Computed values

| Formula | Case | Method | Remark | Result |
|---|---|---|---|---|
| I–Os pair (neutral atoms, isolated) | spin treatment: unrestricted, state: lowest found | scalar-relativistic Hartree-Fock | unlike r2SCAN's | net number of unpaired spins at a separation of 0.6 Å 3; net number of unpaired spins at a separation of 0.7 Å 3; net number of unpaired spins at a separation of 1.2 Å 1; net number of unpaired spins at a separation of 1.5 Å 3; net number of unpaired spins at a separation of 2.2 Å 5; net number of unpaired spins at a separation of 2.4 Å 5 |
| amorphous Al₂O₃ with 7.2 OH/nm² | reaction [C2H3O2]* + MoOF4 → F* + [C2H3O2]MoOF3* at a full inhibitor layer of acetic acid (bound by AcOH + OH* → C2H3O2* + H2O; 5.4 per nm²), less one molecule per cell,, 1.11 nm² supercell | r2SCAN+rVV10 | not checked against measurements; an unconfirmed saddle; one patch of a glass that a learned potential made; the reference layer relaxed to a lower form; the slab has a lower form | ETS − E(separated reactants) -0.24 eV; activation energy Ea referenced to the adsorbed state 0.80 eV |
| outward diffusion of O at the Al/Sc-terminated Al3Sc(111) surface | the most weakly bound atom of an adsorbed layer of 4.6 O atoms/nm² (4 per cell), with the others left on the surface, from its most stable site 2.15 to 4.3 Å deep to that up to 2.15 Å deep | rev-vdW-DF2 + harmonic transition-state theory | not checked against measurements; a lower route may have been missed | log₁₀ rate constant (s⁻¹) at 200 °C 9.8; log₁₀ rate constant (s⁻¹) at 300 °C 10.4; log₁₀ rate constant (s⁻¹) at 400 °C 10.8 |
| gaseous ZrCl4(thf) | name: tetrachloro(tetrahydrofuran)zirconium | ωB97M-V without VV10//ωB97X-D3(BJ) | not checked against measurements | rotationally averaged electronic polarisability in the static limit 21.8 Å³ |